Simulation summary

According to DFT (r2SCAN), ordered SrBr$_{0.75}$Cl$_{1.25}$ (space group Pm, No. 6) (under +5.4% shear between [100] and [010]) has an elastic strain energy of 2.833 meV atom⁻¹ and a shear stress τ of 0.520 GPa.
At the DFT-PBEsol level, Rb2TeS2 (space group Cmc21) (+2% biaxial strain in the (001) plane) shows an elastic strain energy of 3.204 meV atom⁻¹ and an average in-plane stress (σ$_{xx}$ + σ$_{yy}$)/2 (tensile > 0) of 0.802 GPa.
According to N12, ordered Mg$_{0.75}$Zn$_{0.25}$O (space group Pm$\bar{3}$m, No. 221) (-1% (001) biaxial strain) has an elastic strain energy of 2.049 meV atom⁻¹ and an average in-plane stress (σ$_{xx}$ + σ$_{yy}$)/2 (tensile > 0) of -3.314 GPa.
At the PET-OMAD-S (machine-learned potential) level, Ag$_{3}$AsSe$_{4}$ (space group P$\bar{4}$3m, No. 215) (-2.4% (111) biaxial strain) shows an elastic strain energy of 6.122 meV atom⁻¹ and an average in-plane stress (σ$_{xx}$ + σ$_{yy}$)/2 (tensile > 0) of -1.561 GPa.
According to DFT-PBEsol, YSc$_{5}$WO$_{12}$ (space group P1, No. 1) (+1% (001) biaxial strain) has an elastic strain energy of 2.034 meV atom⁻¹ and an average in-plane stress (σ$_{xx}$ + σ$_{yy}$)/2 (tensile > 0) of 2.801 GPa.
At the DFT-PBEsol level, SrPbTeO$_{6}$ (space group P312, No. 149) (under +4.5% shear between [0001] and [11$\bar{2}$0]) shows an elastic strain energy of 3.294 meV atom⁻¹ and a shear stress τ of 1.496 GPa.
At the r²SCAN+D3(BJ) level, rhombohedral BaBiO$_{3}$ (+1.6% strain along the [0001] axis, no transverse cell relaxation) shows an elastic strain energy of 2.268 meV atom⁻¹ and a uniaxial stress (tension positive) of 2.726 GPa.
According to DFT (r2SCAN), Cd$_{2}$Sn$_{2}$As$_{2}$BiSb (space group C2, No. 5) (+2.4% strain along the [100] axis, no transverse cell relaxation) has an elastic strain energy of 3.968 meV atom⁻¹ and a uniaxial stress (tension positive) of 1.626 GPa.
According to r²SCAN+D3(BJ), HfZrPtSe$_{6}$ (space group P3m1, No. 156) (under +3.38% shear between [11$\bar{2}$0] and [1$\bar{1}$00]) has an elastic strain energy of 4.469 meV atom⁻¹ and a shear stress τ of 1.758 GPa.
At the optB88-vdW level, ilmenite-type LiNbO3 (space group R-3) (-1% biaxial strain in the (11-20) plane) shows an elastic strain energy of 1.132 meV atom⁻¹ and an average in-plane stress (σ$_{xx}$ + σ$_{yy}$)/2 (tensile > 0) of -1.606 GPa.
According to r²SCAN+D3(BJ), Ti$_{2}$Sn$_{3}$S$_{7}$Se$_{3}$ (space group P3m1, No. 156) (uniaxially strained by +0.75% along [11$\bar{2}$0]) (remark: doubtful) has an elastic strain energy of 0.482 meV atom⁻¹ and a uniaxial stress (tension positive) of 0.912 GPa.
According to r²SCAN+D3(BJ), Mg₈SeSTe₆ (space group #6) (under uniaxial strain of +2% in the [010] direction) has an elastic strain energy of 1.460 meV atom⁻¹ and a uniaxial stress (tension positive) of 0.756 GPa.
According to PET-OMat-S (machine-learned potential), V$_{6}$Mo$_{3}$MnCr$_{2}$ (space group Cmmm, No. 65) (uniaxially strained by +2.4% along [010]) has an elastic strain energy of 2.733 meV atom⁻¹ and a uniaxial stress (tension positive) of 2.834 GPa.
At the AIREBO (force field) level, cubic diamond (C) (-2.4% (110) biaxial strain) shows an elastic strain energy of 29.84 meV atom⁻¹ and an average in-plane stress (σ$_{xx}$ + σ$_{yy}$)/2 (tensile > 0) of -37.62 GPa.
According to DFT-PBEsol, SrLaAuSTe$_{2}$ (space group Cmcm, No. 63) (+1.6% (001) biaxial strain) has an elastic strain energy of 4.131 meV atom⁻¹ and an average in-plane stress (σ$_{xx}$ + σ$_{yy}$)/2 (tensile > 0) of 1.439 GPa.
According to rVV10, AgHSe (space group Aem2) (+3% biaxial strain in the (100) plane, other dimensions held) has an elastic strain energy of 3.870 meV atom⁻¹ and an average in-plane stress (σ$_{xx}$ + σ$_{yy}$)/2 (tensile > 0) of 0.899 GPa.